formula; case; functional; result
[Cu(C3H4N2)(OH)](aq); "linear, singlet, ligand bound by 1 ring N, protonated at ring N; ligand, in any protonation state: pyrazole"; ωB97M-V/SMD//B3LYP-D4 with no outer waters; "WBI between Cu and the donor N atom in the ligand ring 0.28; Cu–OH Wiberg bond index 0.30"
[Cu(C2H4N4)(OH)(H2O)3]⁺ in aqueous solution; "square pyramidal, doublet, ligand bound by 1 ring N, protonated at ring N; ligand, in any protonation state: 3-amino-1,2,4-triazole"; ωB97M-V/SMD//B3LYP-D4 with no outer waters; "WBI between Cu and the donor N atom in the ligand ring 0.26; Cu–OH Wiberg bond index 0.32; lowest Cu–O(H2O) WBI 0.06; maximum copper–water bond order (Wiberg) 0.15"
[Cu(C6H4N3)(H2O)4]⁺ in aqueous solution; "square pyramidal, doublet, ligand bound by 1 ring N; ligand, in any protonation state: benzotriazole"; ωB97M-V/SMD//B3LYP-D4 with no outer waters; "WBI between Cu and the donor N atom in the ligand ring 0.29; lowest Cu–O(H2O) WBI 0.07; maximum copper–water bond order (Wiberg) 0.18"
[Cu(C3H4N2)2(H2O)4]²⁺ dissolved in water; "octahedral, doublet, ligand bound by 2 ring N, protonated at ring N ×2; ligand, in any protonation state: pyrazole"; ωB97M-V/SMD//B3LYP-D4 with no outer waters; "WBI between Cu and the donor N atom in the ligand ring 0.25; lowest Cu–O(H2O) WBI 0.05; maximum copper–water bond order (Wiberg) 0.16"